Computed values

With DFT-HSE06, we obtain for the neutral zinc vacancy (next to 5 Cu and 3 Ni) in Cu$_{2}$NiZn$_{3}$ in P$\bar{3}$m1 (36-atom supercell, elemental reference states) (remark: doubtful: it includes the strain energy of another functional's geometry) an E$_{f}$ of 1.53 eV.

With r2SCAN+D3(BJ), we obtain for GaMg$_{4}$Pb in P4/mmm a density of states N(E) averaged over approximately E$_{F}$ ± 0.4 eV of 0.323 states/eV per atom.

Calculations on CdGa$_{2}$N$_{2}$O$_{4}$Zn$_{3}$ in P1 with DFT-HSE06 yield a mean bond length at the Cd site for 4-fold coordination of 2.217 angstrom.

Calculations on K2NaLiAg4I8 in P222 with DFT (LDA) yield a computed band-gap energy of 1.63 eV.